Simulation summary

Crystal; Symmetry; System; Theory; Remark; Effective mass of electrons [m0]
hafnium zirconium tin sulfide HfZrSn2S8; Pm; -; rev-vdW-DF2; -; 0.72
KRb2AgCr2O8; P-3m1; -; PBE+U; doubtful; 5.13
Sn4Se5S3; Cm; sheet, 3 layers; r²SCAN+D3(BJ); doubtful; 0.35
zirconium nitride chloride; R-3m; nanosheet, 3 layers; r2SCAN; -; 0.54
WMoS2Se2; Cm; nanosheet, 1 layer; r²SCAN+D3(BJ); -; 0.42
NaLiTa2O6; R3; -; PBEsol; doubtful; 0.84
MgCdSi2As4; I-4; -; r2SCAN; -; 0.23
K2O6BrCl; R3m; -; LDA; -; 0.76